Simulation summary

We ran r²SCAN on an O atom (bonded to 3 Ga; 3.82 Å from the defect) at an O vacancy (charge 0; the missing O was bonded to 2 In and 1 Zn; nearest metals In at 1.8 Å, In at 1.8 Å, Zn at 2.9 Å, Zn at 3.4 Å and Ga at 3.6 Å) in amorphous InGaZnO4 (remark: such values missed their lab check; a learned potential made the glass) and found that its quadrupole coupling C_Q of ¹⁷O is 5.84 MHz and its field-gradient asymmetry η is 0.55.
We ran r²SCAN on an O atom (bonded to 2 In and 1 Ga; 2.90 Å from the defect) at an O vacancy holding two H (charge 0; as two H on metals; the missing O was bonded to 4 In; nearest metals In at 1.9 Å, In at 2.2 Å, In at 2.4 Å, In at 2.4 Å and Ga at 3.4 Å) in amorphous In-Ga-Zn oxide (In:Ga:Zn = 3:1:2) (remark: such values missed their lab check; a learned potential made the glass) and found that its quadrupole coupling C_Q of ¹⁷O is 5.14 MHz and its field-gradient asymmetry η is 0.58.
When an O atom (bonded to 2 In and 1 Ga; 3.21 Å from the defect) at interstitial H (charge -1; as H on metal; nearest metals In at 1.7 Å, In at 3.1 Å, In at 3.2 Å, Ga at 3.4 Å and Ga at 3.5 Å) in amorphous In-Ga-Zn oxide (In:Ga:Zn = 2:2:1) is calculated with HSE06 on r2SCAN geometries (remark: such values missed their lab check; a learned potential made the glass; usually not the lowest form at this charge; includes a lasting rearrangement of the glass), the quadrupole coupling C_Q of ¹⁷O is 5.36 MHz.
We ran r²SCAN on an O atom (bonded to 2 Ga and 1 Zn; 2.78 Å from the defect) at interstitial H (charge -1; as H on metal; nearest metals Ga at 1.6 Å, In at 2.4 Å, Zn at 2.9 Å, Ga at 2.9 Å and Ga at 3.0 Å) in amorphous In-Ga-Zn-O (In:Ga:Zn = 1:3:6) (remark: such values missed their lab check; a learned potential made the glass; usually not the lowest form at this charge) and found that its quadrupole coupling C_Q of ¹⁷O is 5.37 MHz and its field-gradient asymmetry η is 0.26.
When an O atom (bonded to 2 In and 2 Zn at 1.97 to 2.22 Å) in amorphous In-Ga-Zn oxide (In:Ga:Zn = 5:1:3) (defect-free, quenched sample 1) is calculated with HSE06 on r2SCAN geometries (remark: such values missed their lab check; a learned potential made the glass), the quadrupole coupling C_Q of ¹⁷O is -2.37 MHz.
We ran r²SCAN on an O atom (bonded to 1 In and 2 Ga; 2.47 Å from the defect) at an O vacancy holding two H (charge 0; as two H on metals; the missing O was bonded to 3 Ga; nearest metals Ga at 1.8 Å, Ga at 2.0 Å, Ga at 2.4 Å, Ga at 2.8 Å and Zn at 3.2 Å) in amorphous In-Ga-Zn oxide (In:Ga:Zn = 1:4:1) (remark: such values missed their lab check; a learned potential made the glass) and found that its quadrupole coupling C_Q of ¹⁷O is 6.23 MHz and its field-gradient asymmetry η is 0.48.
We ran r²SCAN on an O atom (bonded to 3 In; 3.12 Å from the defect) at an O vacancy holding two H (charge +2; as one H on metal and a hydroxyl; the missing O was bonded to 4 In; nearest metals In at 2.0 Å, In at 2.3 Å, In at 2.4 Å, In at 2.7 Å and In at 3.6 Å) in amorphous In-Ga-Zn oxide (In:Ga:Zn = 2:1:1) (remark: such values missed their lab check; a learned potential made the glass) and found that its quadrupole coupling C_Q of ¹⁷O is 4.83 MHz and its field-gradient asymmetry η is 0.36.
When an O atom (bonded to 3 In and 1 Zn; 3.32 Å from the defect) at an O vacancy holding one H (charge +1; as H on metal; the missing O was bonded to 2 In and 2 Zn; nearest metals Zn at 2.0 Å, In at 2.3 Å, Zn at 2.4 Å, In at 2.5 Å and Zn at 2.9 Å) in amorphous In-Ga-Zn-O (In:Ga:Zn = 5:1:6) is calculated with LAK on r2SCAN geometries (remark: such values missed their lab check; a learned potential made the glass), the quadrupole coupling C_Q of ¹⁷O is -2.19 MHz.
When an O atom (bonded to 2 In and 2 Ga at 1.92 to 2.18 Å) in amorphous In-Ga-Zn-O (In:Ga:Zn = 4:2:3) (pristine, quenched model 1) is calculated with r2SCAN with semicore states (remark: such values missed their lab check; a learned potential made the glass), the quadrupole coupling C_Q of ¹⁷O is 2.84 MHz.
When an O atom (bonded to 2 In and 1 Ga at 1.81 to 2.17 Å) in amorphous In-Ga-Zn-O (In:Ga:Zn = 1:3:2) (pristine, quenched model 4) is calculated with HSE06 on r2SCAN geometries (remark: such values missed their lab check; a learned potential made the glass), the quadrupole coupling C_Q of ¹⁷O is 4.76 MHz.
When an O atom (bonded to 2 In and 1 Ga at 1.82 to 2.21 Å) in non-crystalline In-Ga oxide of metal composition In:Ga = 1:1 (pristine, quenched model 2) is calculated with r²SCAN (remark: such values missed their lab check; a learned potential made the glass), the quadrupole coupling C_Q of ¹⁷O is 4.09 MHz and the field-gradient asymmetry η is 0.41.
When an O atom (bonded to 3 Zn; to 4 Zn without the defect; 1.59 Å from the defect) at interstitial H (charge +1; as a hydroxyl; nearest metals Zn at 2.3 Å, In at 2.5 Å, Zn at 2.7 Å, Zn at 2.7 Å and Zn at 2.8 Å) in non-crystalline In-Zn oxide of metal composition In:Zn = 1:3 is calculated with r²SCAN (remark: such values missed their lab check; a learned potential made the glass; includes a lasting rearrangement of the glass; the sign means little, as η is near 1), the quadrupole coupling C_Q of ¹⁷O is 1.89 MHz and the field-gradient asymmetry η is 0.98.